First-principles data

PBEsol on HSE06 geometries predicts that Mo on In's site next to a vacancy of In in bixbyite In2O3 (Ia-3) (charge +1, spin 1/2, on the In site with 6 O at a mean 2.18 Å and the In site with 6 O at a mean 2.19 Å, about C1 symmetry, nucleus: In with 6 O at 2.11 to 2.22 Å, 2.16 Å from the atom with the most spin) (remark: this charge is never the stable one; the isotropic part lacks core polarization) has an isotropic part of the ¹¹⁵In hyperfine interaction of -131 MHz and a b(¹¹⁵In) (A∥ = a + 2b) of -1.62 MHz.